Q: What does DFT-PBEsol give for the (110) face of filled Re3B-type V3PN (11.7 Å thick film)?
A: The specific surface energy is 2.46 J/m2.

Task: estimate the PET-OMAD-S (machine-learned potential) result for Pt substituting for Cu (next to 10 Cu and 2 Rh) in RhCu8 [I4/mmm] (1 in 24).
Answer: substitutional energy -0.30 eV

Task: estimate the DFT-r2SCAN result for orthorhombic MgGa2SnN4 [Pmm2, No. 25] (remark: doubtful).
Answer: orientationally averaged effective hole mass (harmonic average) 1.227 m_e

Q: What does HISS give for the (100) surface of Mn2AlSi [I4/mmm] (5.6 Å film)?
A: The net spin moment is 1.76 μB per atom.

Q: What does PET-OMat-S (machine-learned potential) give for cubic In4Sn4BiSb3 [P-43m, No. 215]?
A: The elastic Debye temperature θ_D is 80.64 K.

Q: What does AM05 give for a nanosheet of MnSn2O2Cl2?
A: The E_vac − E_CBM is 3.45 eV.

Task: estimate the PET-OMat-S (machine-learned potential) result for Sc3Ru2Cu [P4/mmm].
Answer: atomic volume 16.8 Å³ per atom

Q: What does r²SCAN+SOC give for orthorhombic Au2InSn [Pmmn, No. 59]?
A: The DOS near E_F (about ±0.2 eV) is 0.318 states/eV per atom.

Q: What does DFT-PBEsol give for Nb substituting for Ti in Ti2CAs [R-3m] (1 in 14)?
A: The DOS near E_F (about ±0.4 eV) is 0.632 states/eV per atom.

Task: estimate the DFT-PBEsol result for tetragonal ordered Rb0.5Li0.5Br [P4/nmm, No. 129].
Answer: average electron effective mass 0.36 m_e

Q: What does DFT (LDA) give for the (010) surface of Ni3AgSn2Sb [Cm] (10.3 Å film)?
A: The workfunction is 4.76 eV.

Task: estimate the SCAN+rVV10 result for Pt substituting for Ru (next to 1 In, 7 Nb and 6 Ru) in Nb3Ru4In [R-3m] (1 in 16).
Answer: DOS near E_F (about ±0.4 eV) 0.754 states/eV per atom